DFT results

| Compound | System | Method | Remark | ¹⁷O C_Q [MHz] |
|---|---|---|---|---|
| amorphous InGaZnO4 of low density (4.75 g/cm³) | O atom (bonded to 2 In, 1 Ga and 1 Zn; 3.42 Å from the defect) at an O vacancy (charge 0; the missing O was bonded to 1 In and 2 Ga; nearest metals Ga at 1.5 Å, In at 1.9 Å, Ga at 2.7 Å, Zn at 3.2 Å and Zn at 3.3 Å) | LAK on r²SCAN geometries | such values missed their lab check; a learned potential made the glass | 3.68 |